At the GGA-PBEsol level, ordered TaGe0.25Si1.75 (C2) shows a shear modulus of 117 GPa and a modulus of elasticity in tension of 288 GPa. According to r²SCAN, Ge9O3N10 (P2_1/m) has a K0 of 104 GPa. At the HSE level, KUS3 (I4/mcm) shows a calculated bandgap of 1.62 eV. At the r²SCAN level, ordered ZnSb0.5As0.5 (Pca2_1) shows a total magnetic moment per atom of 0.00 μB per atom. At the r2SCAN+D4 level, CdSb2Se2S2 (R-3m) shows a calculated minimum direct energy gap of 0.58 eV. At the r²SCAN level, Zn4SbTe2I(211) surface (I-42m) shows a surface energy per unit area of 0.40 J m-2. According to r2SCANh, NaReO4 (P-1) has a calculated bandgap of 5.82 eV. According to Boltzmann equation in r2SCAN+U, delafossite AgCoO2 (R-3m) (temperature: 300) has a directionally averaged κL at 300 K (BTE, r2SCAN+U) of 79.27 W m⁻¹ K⁻¹, a r2SCAN+U phonon thermal conductivity at 300 K in the direction of poorest heat conduction of 42.38 W m⁻¹ K⁻¹, a κ_lat anisotropy (most conductive over least conductive direction) at T = 300 K calculated with r2SCAN+U of 2.3, a r2SCAN+U average phonon linewidth-to-frequency ratio at 300 K of 0.4 % and a relative contribution of phonon coherences to the lattice thermal conductivity at 300 K (BTE, r2SCAN+U) of 0.08 %. At the r²SCAN level, Th2Hf2P2O5 (I4/mmm) shows a mass density of 8.24 g/cm³, a ΔE vs. competing phases of 109 meV/atom and a cohesive energy Ec of 7.24 eV/atom. At the r²SCAN level, B1 RbH shows a total magnetic moment per atom of 0.00 μB per atom. According to r²SCAN, C19H52Br (Pmm2) has a width of the transparency window above the lowest plasmon of 7.58 eV, a width of the spectral range with hyperbolic behavior of 2.07 eV, a chroma √(a*² + b*²) of 48, a color coordinate L* of 55, an a* value of -3 and a color coordinate b* of 48. At the strained cells' levels (r2SCAN, without spin-orbit coupling) level, Au3InO6 (C2/m) (temperature: 900, bands: hse06, carriers: electrons, doping: 19) shows an electron DP constant of 5.2 eV. At the Boltzmann equation in r2SCAN level, Ga3O4 (C2/m) (temperature: 300) shows a Tr(κL)/3 at 300 K from DFT (r2SCAN) and the Boltzmann transport equation of 14.00 W m⁻¹ K⁻¹, a r2SCAN phonon thermal conductivity κph in the direction of poorest heat conduction at 300 K of 6.56 W m⁻¹ K⁻¹, a lattice thermal conductivity anisotropy κ_max/κ_min at 300 K (r2SCAN) of 3.5, an average frequency-normalised phonon broadening at 300 K at the r2SCAN level of 1.3 % and an off-diagonal fraction κOD/κL at 300 K (BTE, r2SCAN) of 2.00 %. According to HSE06, on the structure from r2SCAN+U, of the electrons alone, at long wavelengths, MnTiGeO5 (Pnnm) has a linear birefringence of 0.195 and an index of refraction (n) of 2.026. At the HSE level, NaBi3Ge2As6O24 (P-3) (temperature: 300) shows a κL along the highest-κL direction (BTE, HSE06, 300 K) of 6.55 W m⁻¹ K⁻¹, a HSE06-BTE average κ_lat at 300 K with no isotope scattering of 4.76 W m⁻¹ K⁻¹, a Γ_4ph/Γ_total of heat-carrying modes (300 K, BTE, HSE06) of 8.3 %, a MFP below which phonons contribute 50% of κ_lat at 300 K (HSE06, BTE) of 9.0 nm, a BTE-calculated a-axis lattice thermal conductivity κL at T = 300 K at the HSE06 level of 6.55 W m⁻¹ K⁻¹ and a lattice thermal conductivity κb at 300 K from HSE06 BTE calculations of 6.55 W m⁻¹ K⁻¹. At the r2SCAN+rVV10 level, Cs3InSb2 (Pnma) shows a mean atomic volume of 44.0 Å3/atom. According to r2SCAN+U, TiV5O8 (Cm) has a K0 of 193 GPa. At the r²SCAN level, Mn3Fe4Co8Ga (P4/mmm) shows a K0 of 195 GPa. At the r²SCAN level, ordered Cu2Cd0.5Zn0.5SnS4 (P-42m) shows a K0 of 74 GPa. According to MPB, on r2SCAN with the gap of HSE06, TaSbO4 (C2/c) has a min. pitch of two adjacent waveguides operating at 450 nm of 520 nm. At the HSE06+D3 level, Zn2AsI (I-42d) shows a calculated minimum direct energy gap of 2.33 eV, a calculated energy gap including spin-orbit interaction of 2.13 eV, a mass density of 5.24 g/cm³ and a ΔE vs. competing phases of 15 meV/atom. According to r²SCAN, Gd3Au5O12 (P-1) has a ΔE vs. competing phases of 2 meV/atom. According to HSE, Ge2TeO6 (P-31m) has a calculated minimum direct energy gap of 3.20 eV. At the r²SCAN level, Li2ZnS2 (P3m1) shows a mass density of 2.88 g/cm³, a ΔE vs. competing phases of 42 meV/atom and a cohesive energy Ec of 3.36 eV/atom.